Compound	Symmetry	System	Method	Remark	Isotropic hyperfine coupling constant of ⁶⁷Zn [MHz]	b(⁶⁷Zn) (hyperfine convention A∥ = a + 2b) [MHz]
wurtzite ZnO	-	lead-for-zinc substitution, charge +1, spin 1/2, about C3v symmetry, nucleus: Zn with 4 O at 1.97 to 1.98 Å, 5.24 Å from the atom with the most spin	r²SCAN on HSE06 geometries	the isotropic part lacks core polarization	-0.92	0.07
InGaZnO4	P2/m, #10	complex formed by a lithium-for-zinc substitution and antisite zinc on the gallium sublattice, Ga and Zn ordered in rows, charge +1, spin 3/2, about C1 symmetry, nucleus: Zn with 5 O at 1.94 to 2.20 Å, part of the defect, 5.18 Å from the atom with the most spin	PBEsol on HSE06 geometries	the isotropic part lacks core polarization	-9.56	1.95